First-principles data

crystal	case	method	remark	result
bare Ta(110) surface	reaction AlMe2* → AlMe* + Me* (further dissociation; following AlMe3 → AlMe2* + Me*; the grafted Al is bonded to four Ta of the surface), 1.23 nm² cell	r2SCAN+rVV10	-	Bader charge of the reacting Ta atom at the transition state 0.46 e; Bader charge of the reacting Al atom at the transition state 1.04 e; Bader charge of the reacting C atom at the transition state -0.83 e
a-Ta2O5 with 4.7 OH/nm²	reaction O-Ta(NMe2)4* + H2O → O-Ta(NMe2)3(OH)* + HNMe2 (co-reactant's ligand exchange; following O-H* + Ta(NMe2)5 → O-Ta(NMe2)4* + HNMe2; the grafted Ta is bonded to one O and one OH of the surface), 1.27 nm² cell	r2SCAN+rVV10	one patch of a glass that a learned potential made	Bader charge of the reacting Ta atom at the transition state 2.74 e; Bader charge of the reacting N atom at the transition state -1.23 e